First-principles data

We ran LDA on Ba6In2ON (space group Fm-3m) (remark: doubtful: it includes the strain energy of another functional's geometry) and found that its excess enthalpy over a mechanical mixture of Pm-3m Ba3InO and Pm-3m Ba3InN is -21.29 meV/atom.